Calculated properties

HSE06 hybrid DFT gives Sr at the Hf position adjacent to Ta at the Hf position in orthorhombic hafnium(IV) oxide (Pca21) (remark: some electrons of Sr_Hf–Ta_Hf(-4) may be the host's own) an Eb for Sr_Hf (q = -2) + Ta_Hf (q = -2) → (Sr_Hf–Ta_Hf) (q = -4) (positive means attraction) of -0.10 eV.
HSE06 hybrid DFT predicts that B at the C position adjacent to B at the C position in 4H-carborundum (P63mc) has an Eb for B_C (q = 0) + B_C (q = +1) → (B_C–B_C) (q = +1) (positive means attraction) of 0.94 eV, an Eb for B_C (q = 0) + B_C (q = 0) → (B_C–B_C) (q = 0) (positive means attraction) of 1.01 eV, an Eb for B_C (q = -1) + B_C (q = 0) → (B_C–B_C) (q = -1) (positive means attraction) of 0.52 eV and an Eb for B_C (q = -1) + B_C (q = -1) → (B_C–B_C) (q = -2) (positive means attraction) of -0.47 eV.